Calculated properties

[r2SCAN+U] UTlNa2Cl6 (R3): Tl 6s electron count per atom (filled states) = 2.0, centroid of the occupied Tl 6s PDOS (E_VBM = 0) = -5.07 eV, Tl 6p electron count per atom (filled states) = 0.7, U 6d electron count per atom (filled states) = 1.6, U 5f electron count per atom (filled states) = 3.2, centroid of the occupied U 5f PDOS (E_VBM = 0) = -0.06 eV
[DFT-r2SCAN] La2Pt4AuGe3 (P-4m2): Au 5d electron count per atom (filled states) = 9.6, normalized first moment of the occupied Au 5d projected density of states about EF = -4.76 eV, Ge 4s electron count per atom (filled states) = 1.4, normalized first moment of the occupied Ge 4s projected density of states about EF = -9.16 eV, Ge 4p electron count per atom (filled states) = 2.8, normalized first moment of the occupied Ge 4p projected density of states about EF = -3.77 eV
[r2SCAN+rVV10] Ca2Ba3As4 (C2/m): Ba 5p electron count per atom (filled states) = 6.0, normalized first moment of the occupied Ba 5p projected density of states about EF = -13.43 eV, As 4s electron count per atom (filled states) = 1.8, normalized first moment of the occupied As 4s projected density of states about EF = -9.51 eV, As 4p electron count per atom (filled states) = 4.7, normalized first moment of the occupied As 4p projected density of states about EF = -1.45 eV
[r2SCAN+rVV10] C34H28N6O2 (P-1): N 2p electron count per atom (filled states) = 3.6, centroid of the occupied N 2p PDOS (E_VBM = 0) = -3.14 eV
[DFT-r2SCAN] Ga4InPd3La2 (P-4m2): Ga 4p electron count per atom (filled states) = 2.1, normalized first moment of the occupied Ga 4p projected density of states about EF = -2.56 eV
[DFT-r2SCAN] SnSr2S3F2 (Pnma): Sn 5s electron count per atom (filled states) = 1.2, centroid of the occupied Sn 5s PDOS (E_VBM = 0) = -7.89 eV, Sn 5p electron count per atom (filled states) = 1.8, centroid of the occupied Sn 5p PDOS (E_VBM = 0) = -4.64 eV, S 3p electron count per atom (filled states) = 4.9, centroid of the occupied S 3p PDOS (E_VBM = 0) = -1.44 eV
[DFT-r2SCAN] Pt3MnY2Si4 (P-4m2): Y 4d electron count per atom (filled states) = 2.2, normalized first moment of the occupied Y 4d projected density of states about EF = -2.91 eV, Mn 3d electron count per atom (filled states) = 5.6, normalized first moment of the occupied Mn 3d projected density of states about EF = -3.05 eV, Pt 5d electron count per atom (filled states) = 8.9, normalized first moment of the occupied Pt 5d projected density of states about EF = -4.71 eV
[DFT-r2SCAN] Ag5PdY6 (Cmmm): Y 4d electron count per atom (filled states) = 2.1, normalized first moment of the occupied Y 4d projected density of states about EF = -1.95 eV, Pd 4d electron count per atom (filled states) = 9.3, normalized first moment of the occupied Pd 4d projected density of states about EF = -3.29 eV, Ag 4d electron count per atom (filled states) = 9.7, normalized first moment of the occupied Ag 4d projected density of states about EF = -5.25 eV
[DFT-r2SCAN] Ru5VNb6 (Cmmm): Nb 4d electron count per atom (filled states) = 4.1, normalized first moment of the occupied Nb 4d projected density of states about EF = -3.25 eV, V 3d electron count per atom (filled states) = 4.0, normalized first moment of the occupied V 3d projected density of states about EF = -1.72 eV, Ru 4d electron count per atom (filled states) = 7.2, normalized first moment of the occupied Ru 4d projected density of states about EF = -3.54 eV
[r2SCAN+rVV10] WMo3Te2Se2S4 (P3m1): W 5d electron count per atom (filled states) = 4.9, Mo 4d electron count per atom (filled states) = 5.3, normalized first moment of the occupied Mo 4d projected density of states about EF = -3.39 eV, Te 5s electron count per atom (filled states) = 1.8, normalized first moment of the occupied Te 5s projected density of states about EF = -11.63 eV, Te 5p electron count per atom (filled states) = 4.0
[DFT-r2SCAN] La2FeNiGe4 (Amm2): Ni 3d electron count per atom (filled states) = 8.9, normalized first moment of the occupied Ni 3d projected density of states about EF = -2.13 eV, Ge 4s electron count per atom (filled states) = 1.4, normalized first moment of the occupied Ge 4s projected density of states about EF = -8.83 eV, Ge 4p electron count per atom (filled states) = 2.8, normalized first moment of the occupied Ge 4p projected density of states about EF = -3.02 eV
[DFT-r2SCAN] FeNi2Se4 (C2/m): Ni 3d electron count per atom (filled states) = 8.6, normalized first moment of the occupied Ni 3d projected density of states about EF = -2.58 eV, Fe 3d electron count per atom (filled states) = 6.4, normalized first moment of the occupied Fe 3d projected density of states about EF = -3.72 eV, Se 4p electron count per atom (filled states) = 4.6, normalized first moment of the occupied Se 4p projected density of states about EF = -3.72 eV